trigonal CsAgPdBr6 in P312, #149 / r2SCAN+rVV10 / electron mass (in the ab plane) 4.5 m_e / electron mass (along c) 6.4 m_e
tetragonal CaGeP2 in I-42d, #122 / r2SCAN meta-GGA / electron mass (in the ab plane) 0.58 m_e / electron mass (along c) 0.49 m_e
CuCr3O8 in C2/m / r2SCAN+U / electron mass (at 5° from [10−1]) 2.4 m_e / electron mass (along b) 4.4 m_e / electron mass (at 9° from [101]) 5.0 m_e
monoclinic Sr2FeNpO6 in P21/c, #14 / r2SCAN+U / electron mass (at 13° from the normal to the bc plane) 6.1 m_e / electron mass (along b) 9.9 m_e / electron mass (at 13° from c) 11 m_e
monoclinic Ba4BiAsBr2 in P2/m, #10 / r2SCAN+rVV10 / electron mass (at 6° from the normal to the bc plane) 0.43 m_e / electron mass (along b) 0.45 m_e / electron mass (at 6° from c) 0.48 m_e
rhombohedral NpZn3As3 in R-3, #148 / r2SCAN meta-GGA / electron mass (in the ab plane) 0.30 m_e / electron mass (along c) 1.0 m_e
tetragonal FeMoSbO6 in P42nm, #102 / r2SCAN+U / electron mass (in the ab plane) 4.4 m_e / electron mass (along c) 45 m_e
orthorhombic RbCuMgTe2 in Cmme, #67 / r2SCAN+rVV10 / electron mass (along b) 0.40 m_e / electron mass (along a) 0.46 m_e / electron mass (along c) 0.49 m_e